At the r²SCAN level, N_O near the interface of the SiO2-capped polar faces of Al0.25Ga0.75N (1.1 Å into amorphous SiO2 from interface 1 (metal-polar Al0.25Ga0.75N(0001)/SiO2), site bonded to 1 Al and 1 Si) (remark: one site in one model; shallow levels aren't counted) shows a stable charge state q at EF = EV (Al0.25Ga0.75N) of 2 e and a stable charge state at the CBM of Al0.25Ga0.75N of -1 e.